Calculated properties

| formula | space group | theory | result | measured |
|---|---|---|---|---|
| LiGaS2 | I-42d, no. 122 | r2SCAN+rVV10 | density 2.97 g/cm³; energy above competing phases -97 meV/atom; cohesive energy 3.89 eV/atom | LiGaS2 (Pna21): density = 2.94 g/cm³ (calculated X-ray density) |
| KBa23Co7O36(NO4) | C2 | r2SCAN+U | density 5.76 g/cm³; energy above competing phases 15 meV/atom | - |
| LiF | Fm-3m | r2SCAN | density 2.71 g/cm³; energy above competing phases -764 meV/atom; cohesive energy 4.40 eV/atom | density = 2.64 g/cm³ (cubic, 298 K), cohesive energy = 4.26 eV per atom (NaCl structure) |
| ZrSeS | F-43m, no. 216 | r2SCAN+rVV10 | density 4.52 g/cm³; energy above competing phases 14 meV/atom; cohesive energy 5.59 eV/atom | - |